First-principles data

A neutral Ir-on-Rh antisite in FeIrRhPd (P4mm) (32-atom cell) was studied in SCAN, where its density of states within about 0.4 eV of the Fermi energy equals 0.933 states/eV per atom, its DOS spin polarization near EF equals -1.74 %, its net μ_spin per cell equals 0.131 μB and its max. atomic spin moment ms equals 3.237 μB.